Simulation summary

| Compound | Symmetry | System | Method | Remark | Result |
|---|---|---|---|---|---|
| Mg2SiO4 | I41/amd | Ga substituting for Si, 1 in 4 | PBE | - | net magnetic moment of the simulation cell (spin only) 1 μ_B; max. atomic spin moment ms 0.166 μ_B |
| SrAg₂Si₂ | I4/mmm, no. 139 | neutral point defect V_{Si}, 25-atom cell, chemical potentials of the pure elements | r2SCAN+SOC | doubtful: it includes the strain energy of another functional's geometry | defect formation enthalpy ΔHf 1.44 eV |
| MoSeTe | - | neutral Te-on-Se antisite (site 1 of 2) in a sheet, 36-atom cell, from the pure elements | r2SCAN | - | defect formation enthalpy ΔHf 0.49 eV |
| AuCu | P6̄m2, no. 187 | (112̄0) slab, 7.1 Å thick film | PBEsol+D3(BJ) | doubtful: it includes the strain energy of another functional's geometry | surface energy γ 2.34 J m⁻² |